DFT results

With r²SCAN, we obtain for TaO₅As (Pnma, #62) a volume per atom of 13.7 Å³ per atom.
With HSE06, we obtain for TiCu₂CaO₄ (P2/c, #13) a volume per atom of 13.1 Å³ per atom.